Task: estimate the r2SCAN result for monoclinic La2NiSiN (No. 11).
Answer: unscreened Drude plasma frequency ħω_p 2.28 eV, minimum Drude plasma frequency over polarization directions 1.22 eV, lowest volume plasmon energy E_p 12.74 eV, percentage of solar radiation absorbed by an opaque slab 56 %, T_vis of a 10 nm film 39 % and energy width ΔE of the hyperbolic window 0.00 eV

Task: estimate the r2SCAN result for BaY2Si6 (P6/mmm).
Answer: unscreened Drude plasma frequency ħω_p 5.23 eV, minimum Drude plasma frequency over polarization directions 3.85 eV, lowest volume plasmon energy E_p 14.31 eV, plasmonic FOM (−Re ε/Im ε) at 633 nm 1.1, percentage of solar radiation absorbed by an opaque slab 31 % and T_vis of a 10 nm film 28 %